First-principles data

With AMSET without the carriers' screening of phonons (r2SCAN's bands fitted to HSE06's, with spin-orbit coupling), we obtain for Al2SiTe (space group I-42d) a hole mobility at 900 K (AMSET) of 33 cm²/(V s), a p-type PF_max (AMSET, 900 K) of 43.0 μW/(cm K²), a p-type Seebeck coefficient S (10¹⁹ cm⁻³, 900 K, AMSET) of 470 uV/K, a p-type zT_max at 900 K for an assumed κ_lat of 1.54, an AMSET-calculated p-type mobility at 900 K along the axis with the second-highest mobility of 36 cm²/(V s) and a 1/τ_POP (holes, pure crystal, 900 K) of 73.6 per ps.

With r²SCAN, we obtain for Zr2Cd3 (space group I4/mmm) an E_f of -0.14 eV atom⁻¹.

With r²SCAN, we obtain for the (100) surface of TaMnCo4 (space group F-43m) an electron work function of 4.27 eV.

Calculations on cubic potassium hexaboride (space group Pm-3m) with r²SCAN yield a transparency bandwidth above the lowest plasmon energy of 0.97 eV, a bandwidth of hyperbolic dispersion of 0.00 eV, a CIELAB chroma of 71, a L* of 45, a red–green coordinate a* of 70 and a color coordinate b* of 14.

Calculations on AlSb (space group F-43m) with TASK yield a calculated TASK band gap indirectness (E_dir − Eg) of 0.95 eV.

With r²SCAN, we obtain for the (102) tetragonal Ni5B3 surface (space group I4/mcm) (ISPIN = 1) a specific surface energy of 2.18 J/m².

With G₀W₀@r2SCAN, with spin-orbit coupling where it matters, averaged at 300 K, over all directions, we obtain for tetragonal Ag2ZnSiTe4 (space group I-4) a G0W0 avg. electron mass m* of 0.132 mₑ.

Calculations on hexagonal BaCuAs (space group P6_3/mmc) with r²SCAN yield an E_f of -0.91 eV atom⁻¹.

Calculations on hexagonal SrAl(BO3)F2 (space group P-62c) with HSE06 yield a calculated band gap of 8.25 eV.

Calculations on cubic LiMgIrIn (space group F-43m) (spin-orbit: if heavy) with the Boltzmann equation for a metal (on r2SCAN's electron-phonon coupling, with PBEsol's spin-orbit correction) yield an electron-phonon resistivity ρe-ph at T = 300 K of 7.26 μΩ·cm, a phonon-limited resistivity at 300 K along the most conductive direction (r2SCAN, with any spin-orbit correction) of 7.26 μΩ·cm, a r2SCAN electrical resistivity anisotropy ratio (max/min, including any SOC correction) of 1.00, an electron mean free path λ at 300 K (r2SCAN, with any SOC correction) of 15.6 nm, an electron Drude lifetime τD at T = 300 K from r2SCAN, with spin–orbit correction if any of 16.7 fs and a 300 K resistivity of 8-nm-wide square nanowires from r2SCAN, corrected for spin-orbit interaction where applicable of 22.5 μΩ·cm.

With HSE06, we obtain for orthorhombic Ti3O3N2 (space group Cmcm) a calculated band gap of 2.73 eV.

With r²SCAN, we obtain for Rb2KAlF6 (space group Fm-3m) a B0 of 45 GPa.

With r²SCAN, we obtain for tetragonal DyFe2Si2 (space group I4/mmm) a shear modulus of elasticity of 72 GPa and a tensile modulus of 183 GPa.

Calculations on monoclinic monocalcium aluminate (space group P2_1/m) with HSE06 yield a calculated minimum direct band gap of 6.97 eV.

Calculations on rhombohedral AuScS2 (space group R-3m) with r2SCAN+rVV10 (remark: with spin-orbit coupling) yield a decomposition energy ΔEd (compound minus competing phases) of 50 meV per atom.

With r2SCAN+rVV10, we obtain for the (116) tetragonal BaPb2Bi2 surface (space group I4/mmm) (remark: perhaps lowered by a distortion) a specific surface energy of 0.44 J/m².

Calculations on orthorhombic iron disilicide (space group Cmce) with Boltzmann equation in r2SCAN yield a ratio of coherence conductivity κc to total lattice thermal conductivity κL at 300 K (BTE with the r2SCAN functional) of 3.00 %, a highest-to-lowest directional ratio of lattice thermal conductivity κl at 300 K obtained by solving the BTE with r2SCAN force constants of 1.02, a smallest eigenvalue of the κL tensor at 300 K (r2SCAN-BTE) of 26.55 W m⁻¹ K⁻¹, an average phonon broadening relative to mode frequency at 300 K from the BTE with the r2SCAN functional of 0.30 % and a Tr(κL)/3 (r2SCAN, T = 300 K) of 26.9 W m⁻¹ K⁻¹. Experimentally, it has a thermal conductivity of 12.2 W/(m K) (polycrystal, 293 K).

With r²SCAN, we obtain for the (001) monoclinic Ag2S3 surface (space group C2/c) an ionization energy of 5.58 eV.

With r2SCAN+U, we obtain for tetragonal LiNiCoF6 (space group P4_2nm) a mean atomic volume of 10.6 Å³ per atom.

With r²SCAN, we obtain for orthorhombic MnFeGa (space group Pnma) a mean atomic volume of 13.2 Å³ per atom.

Calculations on Li2CdGeO4 (space group Pmn21) with HSE06 yield a calculated band gap of 4.18 eV.

With r²SCAN, we obtain for the (110) cubic Sm2TlTe surface (space group Fm-3m) an electron work function of 3.52 eV.

With r²SCAN, we obtain for hexagonal Sr5(AsO4)3F (space group P6_3/m) an E_f of -2.66 eV atom⁻¹.

With an optimally tuned hybrid with spin-orbit coupling, we obtain for monoclinic Ga3SiCN3 (space group Pm) a calculated band gap of 4.30 eV.

Calculations on Ti4ZnBi2 (space group I4/mcm) with r²SCAN yield a shear modulus of elasticity of 50 GPa and a tensile modulus of 123 GPa.

With r2SCAN, intrinsic part, bands filled at 300 K, we obtain for WC-type molybdenum phosphide a SHC for spin along the spin-current direction (r2SCAN) of 88 ħ/e S/cm and a spin Hall conductivity σSH from the r2SCAN meta-GGA of 264 ħ/e S/cm.

With r²SCAN, we obtain for ZnAs2 (space group P21/c) an aa component of the lattice thermal conductivity tensor at 300 K (BTE with r2SCAN force constants) of 9.68 W m⁻¹ K⁻¹, a r2SCAN lattice thermal conductivity κL in the b direction at 300 K from the phonon Boltzmann equation of 9.36 W m⁻¹ K⁻¹, a c-axis lattice thermal conductivity at 300 K from the Boltzmann transport equation with r2SCAN of 12.29 W m⁻¹ K⁻¹, a phonon mean free path at 50% cumulative lattice thermal conductivity at 300 K (BTE, r2SCAN) of 195.1 nm, a κL (avg., isotopically pure, 300 K, r2SCAN-BTE) of 10.53 W m⁻¹ K⁻¹ and a 4ph share of heat-carrying phonon scattering at T = 300 K in r2SCAN of 6.9 %.

Calculations on Ti3C2As (space group P63/mmc) with linear response in r2SCAN yield an EPC constant λ of 0.85.

With r2SCAN+rVV10, we obtain for tetragonal In4Sb3Se (space group I4/mmm) a B0 of 60 GPa.

Calculations on cubic Tm3InC (space group Pm-3m) with r²SCAN yield a crystallographic density Dx of 9.45 g/cm³, a decomposition energy ΔEd (compound minus competing phases) of -168 meV per atom and a DOS at EF of 0.07 per eV per atom.

Calculations on the (211) tetragonal Ta2Co surface (space group I4/mcm) (ISPIN = 1) with r²SCAN yield a specific surface energy of 2.83 J/m².

With Boltzmann equation in r2SCAN+rVV10, we obtain for Bi4SeS2 (space group R-3m) a ratio of coherence conductivity κc to total lattice thermal conductivity κL at 300 K (BTE with the r2SCAN functional) of 7.98 % and an average phonon broadening relative to mode frequency at 300 K from the BTE with the r2SCAN functional of 3.63 %.